formula	case	functional	remark	net spin moment of the cell [μB]	largest spin moment on one atom [μB]
willemite-II Si₃N₄	carbon replacing nitrogen (C_N), x_C = 12.5%	PBE+D3	doubtful	0.200	0.072